Simulation summary

## MgZn5S5Se (P3m1), neutral S vacancy defect (Vac_S) (site 1 of 5), 36-atom simulation cell, with respect to the elemental phases
HSE06 hybrid DFT results
remark: doubtful: it includes the strain energy of another functional's geometry
defect formation energy: 3.97 eV